Simulation summary

## Au₃Cu₄ (Imm2, orthorhombic), biaxially strained by +2% in the (001) plane, cell otherwise fixed
PBEsol results
mean density of states in a window of roughly ±0.2 eV centred on EF: 0.286 states/eV per atom
strain energy Es: 9.652 meV per atom

## ordered Hf₀.₃₇₅Zr₀.₆₂₅N (P6̄m2, hexagonal), ε_[0001] = -1.5%, uniaxial
r2SCAN results
cell volume per atom: 11.7 A^3/atom

## MgGa₂SiO₆ (P6̄m2, hexagonal), at 4.5 GPa
PBE results
cell volume per atom: 10.1 A^3/atom

## Pb₂HfSnO₆ (P4/mmm, tetragonal), cell parameters taken from Pb₂TiSnO₆
PBE results
mh* (harmonic average over directions): 0.451 mₑ

## ordered RuGe₀.₅Si₀.₅ (Pmc2₁, orthorhombic)
r2SCAN results
remark: doubtful: it includes the strain energy of another functional's geometry
formation energy from the elements: -0.37 eV atom⁻¹

## SbBN₂ (C2/m, monoclinic)
GLLB-SC results
computed lowest direct bandgap: 1.190 eV

## Ba₂La₂MnO₆ (I4/mmm, tetragonal), [110] axis strained by -1.5%, remaining dimensions unchanged
PBEsol results
magnetic moment: 0.36 μ_B/atom

## ordered CsSn₂Cl₂.₅Br₂.₅ (Cm, monoclinic), ε_[100] = -2.4%, uniaxial
PBE results
lattice parameter along the a axis: 11.78 angstrom
b lattice parameter: 15.89 angstrom
unit-cell edge length c: 8.447 angstrom
volumetric mass density: 3.862 g/cm³
mean nearest-neighbour distance: 2.830 angstrom
shortest Cs nearest-neighbour distance: 3.670 angstrom

## ordered Sr₀.₂₅Ca₀.₇₅Si₂ (C222, orthorhombic), ε_[010] = -1.2%, uniaxial
PBE+D3(BJ) results
mean density of states in a window of roughly ±0.4 eV centred on EF: 0.285 states/eV per atom

## Pt8In2P (P4/mmm)
PBE results
formation energy from the elements: -0.41 eV atom⁻¹

## LiCaMg2 (P4/mmm), +3.6% biaxial strain in the (001) plane, other dimensions held
PBEsol results
remark: without LO-TO splitting
maximum zone-center phonon frequency (no LO-TO splitting): 295 cm⁻¹

## In2Ag3Bi2 (C2/m)
PET-OMat-S (machine-learned potential) results
formation energy from the elements: 0.09 eV atom⁻¹

## MoMn₆Co (P6̄m2, hexagonal)
PBEsol results
cell volume per atom: 10.9 A^3/atom

## MoSe2, sheet, +2% uniaxial strain in its plane, at right angles to a shortest lattice vector
SCAN results
EA: 4.13 eV

## Li₂IrCd (F4̄3m, cubic)
optB86b-vdW results
remark: without LO-TO splitting
maximum zone-center phonon frequency (no LO-TO splitting): 372 cm⁻¹

## AgAl (P-6m2)
EAM (force field) results
remark: doubtful: it relaxed to a cell whose proportions differ from the given one's by over 8%; without LO-TO splitting
maximum zone-center phonon frequency (no LO-TO splitting): 247 cm⁻¹